Q: What does HSE06 give for InAl3P4 (Amm2) (on the lattice of GaAl3P4)?
A: The mean distance to the nearest neighbour is 2.341 Å and the mean distance from the In site to its 4 nearest neighbours is 2.460 Å.

Q: What does HSE06+D3 give for Al2TeS4 (C2/m) (+1.5% shear strain between [010] and [100])?
A: The mean distance to the nearest neighbour is 2.294 Å, the shortest distance from Al to its first shell of neighbours is 2.194 Å and the longest distance from Al to its first shell of neighbours is 2.308 Å.

Task: estimate the HSE06+D3 result for AlGa3S4Br4 (Cm, monoclinic) (on the lattice of AlGa3S4I4).
Answer: mean distance to the nearest neighbour 2.277 Å and mean distance from the Br site to its first shell of neighbours 2.266 Å

Q: What does HSE06 give for CaHfN2O8 (P-3, trigonal) (on the lattice of SrHfN2O8)?
A: The mean distance to the nearest neighbour is 1.528 Å and the mean distance from the Ca site to its 12 nearest neighbours is 2.812 Å.